DFT results

rev-vdW-DF2 predicts that MoI4* → MoI3* + I* on Mo(110) precovered with 3.6 C2H5/nm² (A = 1.12 nm²) (remark: this method missed its lab check on clean surfaces' barriers; an adsorbed state may be short-lived; it may split as it lands; the barrier may be too high, as the path starts above the reactants' lowest state; the saddle has no imaginary mode on a rigid slab; the layer rearranges into a higher form than its reference, and a lower one may exist) has an activation energy (Ea) relative to the adsorbed reactant state of 0.34 eV.